r2SCAN gives Mg7Sn (P-6m2, #187) a reflectivity at 450 nm of 86 %, a reflectivity at 550 nm of 86 %, a reflectivity at 633 nm of 86 % and a reflectivity at 650 nm of 86 %.
r2SCAN+rVV10 predicts that Sr2Ag4InBi3 (P-4m2, #115) has a reflectivity at 450 nm of 41 %, a reflectivity at 550 nm of 41 %, a reflectivity at 633 nm of 43 % and a reflectivity at 650 nm of 44 %.
r2SCAN gives MgIn2Al (P4mm) a reflectivity at 450 nm of 91 %, a reflectivity at 550 nm of 91 %, a reflectivity at 633 nm of 91 % and a reflectivity at 650 nm of 91 %.
r2SCAN gives Ag3Ga2Al2 (C2/m, #12) a reflectivity at 450 nm of 70 %, a reflectivity at 550 nm of 66 %, a reflectivity at 633 nm of 64 % and a reflectivity at 650 nm of 64 %.
r2SCAN predicts that ScZr2Mn (I4/mmm, #139) has a reflectivity at 450 nm of 56 %, a reflectivity at 550 nm of 63 %, a reflectivity at 633 nm of 60 % and a reflectivity at 650 nm of 60 %.
r2SCAN gives ScPd6Sb2 (C2/m, #12) a reflectivity at 450 nm of 47 %, a reflectivity at 550 nm of 47 %, a reflectivity at 633 nm of 51 % and a reflectivity at 650 nm of 52 %.
r2SCAN gives Rh2CrGe (Fm-3m) a reflectivity at 450 nm of 50 %, a reflectivity at 550 nm of 49 %, a reflectivity at 633 nm of 47 % and a reflectivity at 650 nm of 46 %.
r2SCAN gives ordered Ta2W0.5Mo0.5 (P4/mmm, #123) a reflectivity at 450 nm of 50 %, a reflectivity at 550 nm of 52 %, a reflectivity at 633 nm of 53 % and a reflectivity at 650 nm of 53 %.
r2SCAN gives Mo2P3 (P-6m2, #187) a reflectivity at 450 nm of 44 %, a reflectivity at 550 nm of 41 %, a reflectivity at 633 nm of 45 % and a reflectivity at 650 nm of 46 %.
r2SCAN gives WPt6In (P4/mmm, #123) a reflectivity at 450 nm of 66 %, a reflectivity at 550 nm of 61 %, a reflectivity at 633 nm of 61 % and a reflectivity at 650 nm of 60 %.
r2SCAN+rVV10 gives La2AsTe (P4/mmm) a reflectivity at 450 nm of 29 %, a reflectivity at 550 nm of 29 %, a reflectivity at 633 nm of 26 % and a reflectivity at 650 nm of 25 %.
r2SCAN gives SrPdSn2 (R-3m, #166) a reflectivity at 450 nm of 39 %, a reflectivity at 550 nm of 47 %, a reflectivity at 633 nm of 48 % and a reflectivity at 650 nm of 48 %.